Computed values

α-cristobalite SiO2(101) with 4.9 single silanols per nm², band of the bend of OH bonded to Si (mixed with the Si-O stretch of OH bonded to Si; motion of the slab's own bonds; one mode per cell) at the reacting site after the step O-HfCl3* + H → O-HfCl2* + HCl (earlier: HfCl4 binds at O-H and loses Cl as HCl), 1.6 nm² cell; rev-vdW-DF2 (remark: such values missed their lab check in r2SCAN+rVV10; the product may have lower forms); harmonic normal-mode frequency: 903 cm⁻¹